{"compound": "4-atom Ta cluster adsorbed on Si(111) whose top Si atoms each carry one CH₃", "system": "lowest-energy structure found, unreacted with the surface", "method": "r2SCAN+rVV10", "remark": "this method missed its lab check; may include a change of the surface itself; rests on an intact structure that is metastable against reacting with the surface", "binding energy per atom against isolated adatoms (positive if bound) [eV]": 3.96, "energy to detach one atom as an isolated adatom [eV]": 5.56}